Computed values

With r²SCAN, we obtain for RbSr₂O₆I (R3̄, #148) a volume per atom of 16.5 A^3/atom.